Calculations on Ga4As3P with a thickness of 0.65 µm and a doping concentration of 1 × 10¹⁵ cm⁻³ with VASP (mBJ) yield a breakdown voltage of 27.8 V, an electron drift velocity at breakdown of 0.531 10⁷ cm/s and an E-field for a hole avalanche coefficient βp of 10⁴ cm⁻¹ of 0.407 MV/cm.
With VASP (PBE), we obtain for wz-AlN (thickness t = 10 µm, doping N = 1 × 10¹⁶ cm⁻³) a breakdown voltage of 4500 V, a critical breakdown field of 5.59 MV/cm, a log₁₀ tunnelling current density at breakdown of -5.46 A/cm² and a field at which an electron creates 10⁴ electron–hole pairs per centimetre travelled of 5.63 MV/cm.
Calculations on 0.5 µm of GaAs, doped to 1e15 cm⁻³ with diode avalanche simulation with ionisation coefficients from HSE06-matched PBE bands and PBE phonons yield a breakdown voltage of 17.1 V.
Calculations on 5 µm of 3C-BP, doped to 1e17 cm⁻³ with VASP (PBE) yield a breakdown voltage of 34.0 V, a critical breakdown field of 1.15 MV/cm, a field at which an electron creates 10⁴ electron–hole pairs per centimetre travelled of 0.759 MV/cm and an electron drift velocity at breakdown of 1.28 10⁷ cm/s.
With VASP (mBJ), we obtain for Ga2AsP with a thickness of 1 µm and a doping concentration of 1 × 10¹⁵ cm⁻³ a breakdown voltage of 47.0 V and an impact-ionization threshold energy of electrons Eth,e of 3.16 eV.
With Quantum ESPRESSO (PBE), we obtain for wz-AlGaN2 (thickness t = 10 µm, doping N = 2.3 × 10¹⁶ cm⁻³) a breakdown voltage of 1170 V, a critical breakdown field of 3.34 MV/cm, a log₁₀ tunnelling current density at breakdown of -3.82 A/cm² and a hole impact ionization threshold energy of 3.90 eV.
Calculations on a cubic (3C) Ga3InN4 layer with a thickness of 20 µm and a doping density of 5 × 10¹⁵ cm⁻³ with Quantum ESPRESSO (PBE) yield a breakdown voltage of 129 V, a critical breakdown field of 0.474 MV/cm, a log₁₀ tunnelling current density at breakdown of -5.37 A/cm², a field at which an electron creates 10⁴ electron–hole pairs per centimetre travelled of 0.287 MV/cm and an electron drift velocity at breakdown of 2.09 10⁷ cm/s.
Calculations on a wurtzite (2H) BAs layer 20 µm thick with a dopant density of 3 × 10^15 cm^-3 with Quantum ESPRESSO (PBE) yield a breakdown voltage of 427 V, a critical breakdown field of 0.700 MV/cm, a field at which an electron creates 10⁴ electron–hole pairs per centimetre travelled of 1.00 MV/cm and an electron drift velocity at breakdown of 0.917 10⁷ cm/s.
Calculations on 40 µm of 3C-GaN, doped to 2e15 cm⁻³ with PBE bands corrected to HSE06 with PBE electron-phonon scattering, in energy-diffusion and device equations yield a breakdown voltage of 2900 V.
With PBE bands corrected to HSE06 with PBE electron-phonon scattering, in energy-diffusion and device equations, we obtain for 3C-C (thickness 32 µm, doping 2e15 cm⁻³) a breakdown voltage of 4630 V.
Calculations on a cubic (3C) GaN layer with a thickness of 30 µm and a doping density of 2 × 10¹⁵ cm⁻³ with PBE bands corrected to HSE06 with PBE electron-phonon scattering, in energy-diffusion and device equations yield a breakdown voltage of 2730 V.
With VASP (PBE), we obtain for a cubic (3C) AlGaN2 film 10 microns thick with a dopant density of 1 x 10^16 cm^-3 a breakdown voltage of 1520 V, a critical breakdown field of 2.55 MV/cm, a log₁₀ tunnelling current density at breakdown of -5.66 A/cm² and a field at which an electron creates 10⁴ electron–hole pairs per centimetre travelled of 3.42 MV/cm.
Calculations on In2AsP with a thickness of 0.85 µm and a doping concentration of 1 × 10¹⁵ cm⁻³ with diode avalanche simulation with ionisation coefficients from HSE06-matched PBE bands and PBE phonons yield a breakdown voltage of 32.5 V.
Calculations on 0.65 µm of Al3GaSb4, doped to 1e15 cm⁻³ with VASP (mBJ) yield a breakdown voltage of 20.0 V, an electron drift velocity at breakdown of 0.476 10⁷ cm/s and an E-field for a hole avalanche coefficient βp of 10⁴ cm⁻¹ of 0.308 MV/cm.
With VASP (mBJ), we obtain for 0.7 µm of AlP, doped to 1e15 cm⁻³ a breakdown voltage of 49.6 V and an impact-ionization threshold energy of electrons Eth,e of 3.83 eV.
With PBE bands corrected to HSE06 with PBE electron-phonon scattering, in energy-diffusion and device equations, we obtain for 9 µm of 2H-BN, doped to 2e15 cm⁻³ a breakdown voltage of 4060 V and a critical breakdown field of 4.75 MV/cm.
With diode avalanche simulation with ionisation coefficients from HSE06-matched PBE bands and PBE phonons, we obtain for Al3InAs4 with a thickness of 1.15 µm and a doping concentration of 1 × 10¹⁵ cm⁻³ a breakdown voltage of 54.5 V.
With VASP (PBE), we obtain for 0.5 µm of Si, doped to 2e15 cm⁻³ a breakdown voltage of 14.9 V, an impact-ionization threshold energy of electrons Eth,e of 1.99 eV and an electron drift velocity at breakdown of 1.10 10⁷ cm/s.
With VASP (mBJ), we obtain for Al3InP4 with a thickness of 1.5 µm and a doping concentration of 2 × 10¹⁵ cm⁻³ a breakdown voltage of 104 V and an electron drift velocity at breakdown of 0.629 10⁷ cm/s.
With VASP (PBE), we obtain for AlAs with a thickness of 1.15 µm and a doping concentration of 1 × 10¹⁵ cm⁻³ a breakdown voltage of 47.4 V, an impact-ionization threshold energy of electrons Eth,e of 2.98 eV and an E-field for a hole avalanche coefficient βp of 10⁴ cm⁻¹ of 0.482 MV/cm.
Calculations on 10 µm of 2H-AlGa3N4, doped to 6e16 cm⁻³ with VASP (PBE) yield a breakdown voltage of 446 V, a critical breakdown field of 3.29 MV/cm, a log₁₀ tunnelling current density at breakdown of -1.01 A/cm² and a field at which an electron creates 10⁴ electron–hole pairs per centimetre travelled of 3.73 MV/cm.
With diode avalanche simulation with ionisation coefficients from HSE06-matched PBE bands and PBE phonons, we obtain for In4AsP3 with a thickness of 1.7 µm and a doping concentration of 1 × 10¹⁵ cm⁻³ a breakdown voltage of 67.3 V.
With VASP (mBJ), we obtain for a 1.4 µm thick InP layer with a doping concentration of 1.5 × 10¹⁶ cm⁻³ a breakdown voltage of 63.3 V, a log₁₀ tunnelling current density at breakdown of -15.6 A/cm², an impact-ionization threshold energy of electrons Eth,e of 3.29 eV, an electron drift velocity at breakdown of 0.545 10⁷ cm/s and an E-field for a hole avalanche coefficient βp of 10⁴ cm⁻¹ of 0.437 MV/cm.
Calculations on AlInP2 with a thickness of 0.68 µm and a doping concentration of 1 × 10¹⁵ cm⁻³ with diode avalanche simulation with ionisation coefficients from HSE06-matched PBE bands and PBE phonons yield a breakdown voltage of 47.6 V.